{"compound": "tetragonal Cu3Os5Er8", "space_group": "P4/mmm", "method": "r2SCAN meta-GGA", "remark": "4f moments left out", "net magnetic moment μ [μB/atom]": 0.00}